Computed values

Crystal & Symmetry & Case & Functional & Remark & Result & expt. \\
\hline
MgTi(BO$_{3}$)$_{2}$ & R-3 & temperature: 300 & Boltzmann equation in r2SCAN+U & - & r2SCAN+U BTE lattice thermal conductivity κ$_{lat}$ at 300 K, averaged over x, y and z 13.63 W/m·K; lattice thermal conductivity along the least conductive direction at 300 K (BTE, r2SCAN+U) 10.21 W/m·K; ratio of maximum to minimum directional lattice thermal conductivity at 300 K from the Boltzmann transport equation with r2SCAN+U 1.50; mean phonon Γ/ω at 300 K (r2SCAN+U BTE) 0.95 %; relative contribution of phonon coherences to the lattice thermal conductivity at 300 K (BTE, r2SCAN+U) 2.47 % & - \\
divanadium pentoxide (V$_{2}$O$_{5}$) & C2/m & temperature: 300 & Boltzmann equation in r2SCAN+U+rVV10 & - & r2SCAN+U BTE lattice thermal conductivity κ$_{lat}$ at 300 K, averaged over x, y and z 7.30 W/m·K; smallest principal value of the r2SCAN+U+vdW lattice thermal conductivity tensor at 300 K 3.93 W/m·K; ratio of maximum to minimum directional lattice thermal conductivity at 300 K from the Boltzmann transport equation with r2SCAN+U 2.89; frequency-normalised mean phonon broadening at 300 K in r2SCAN+U with van der Waals interactions 2.5 %; relative contribution of phonon coherences to the lattice thermal conductivity at 300 K (BTE, r2SCAN+U) 4.20 % & V2O5 (Pmmn): thermal conductivity 4.4 W/(m K) (298 K) \\
vanadium antimonate (VSbO$_{4}$) & I4$_{1}$md & temperature: 300, grain: 50 & Boltzmann equation in r2SCAN+U & without scattering by spins & r2SCAN+U BTE lattice thermal conductivity κ$_{lat}$ at 300 K, averaged over x, y and z 33.14 W/m·K; lattice thermal conductivity along the least conductive direction at 300 K (BTE, r2SCAN+U) 31.07 W/m·K; ratio of maximum to minimum directional lattice thermal conductivity at 300 K from the Boltzmann transport equation with r2SCAN+U 1.20; r2SCAN+U direction-averaged lattice thermal conductivity κ$_{L}$ for 50 nm grains at 300 K 12.2 W/m·K & - \\